compound & space group & system & theory & result \\
\hline
BaAu2Sb2 & No. 129 & - & r2SCAN+rVV10 & density ρ 9.75 g cm⁻³ \\
La6Sn2Te3Se & No. 12 & - & r2SCAN+rVV10 & DOS(EF) (with SOC) 0.37 per eV per atom \\
MgPd2Si & No. 62 & - & r2SCAN & calculated band gap 0.00 eV \\
YPd14Sn & No. 123 & 119Sn Mössbauer spectrum & r2SCAN & isomer shift at Sn nuclei (CaSnO3 or SnO2 standard) 1.41 mm/s; Sn quadrupole splitting 0.13 mm/s; Vzz at the Sn nucleus -1.58 ×10²¹ V/m²; asymmetry parameter of the electric field gradient at Sn 0.00 \\